Calculated properties

When Mg6Al7 [R-3m, no. 166] (face: (0 0 1), rich: Al) is calculated with r²SCAN, the surface formation energy of the most stable termination of the (001) facet at the upper limit of the aluminum chemical potential is 0.60 J m⁻² and the work function of the most stable (001) termination in the Al-rich limit is 3.75 eV.

We ran r2SCAN+D3 on a CsBr2F(110) slab [P4/mmm, no. 123] and found that its VBM depth below vacuum (semi-local functional) is 6.02 eV and its CBM depth below vacuum (semi-local functional) is 3.89 eV.